Simulation summary

1. Cd1 Cs1 N3 O6 (R3), neutral hydrogen at an interstitial site (H_i), cell size N_atoms = 33: r²SCAN total spin moment ms of the cell 1 Bohr magnetons, largest single-site spin moment (m_max) 0.373 Bohr magnetons
2. Fr4ClBr3 (Pm-3m), neutral Fr vacancy (next to 6 Br), 32-atom cell: r²SCAN total spin moment ms of the cell 1 Bohr magnetons, largest single-site spin moment (m_max) 0.135 Bohr magnetons